Computed values

## Nb4MoCN4 (P3m1), Ta substituting for Nb (site 2 of 4), 1 in 16
GGA-PBEsol results
near-Fermi-level density of states (DOS, window half-width ≈ 0.4 eV): 0.191 states/eV per atom